Computed values

Crystal & Symmetry & System & Functional & Computed energy band gap [eV] \\
\hline
ordered Sc$_{0.75}$Al$_{0.25}$N & I4/mmm & +1% biaxial strain in the (001) plane, other dimensions held & r2SCAN & 0.79 \\
Mg$_2$Zn$_2$S$_3$Te & Amm2 & - & HSE06 & 2.00 \\